Computed values

When YInGa6N8 (C2/m) is calculated with PBEsol, the volume is 10.6 Å3/atom. We ran PET-OMAD-S (machine-learned potential) on PtNi3Si4 (R3) and found that its volume is 12.0 Å3/atom.